With r2SCAN+rVV10, we obtain for NbSeI (R3m) a Nb 4d PDOS per atom integrated over occupied states of 4.1, a Nb 4d-band center vs. VBM (occupied states) of -2.44 eV, a Se 4p PDOS per atom integrated over occupied states of 4.3, a Se 4p-band center vs. VBM (occupied states) of -3.26 eV, an I 5p PDOS per atom integrated over occupied states of 5.2 and an I 5p-band center vs. VBM (occupied states) of -3.26 eV.
Calculations on CaMnFeP2 (I-4m2) with r²SCAN yield a g(EF) of 0.28 per eV per atom.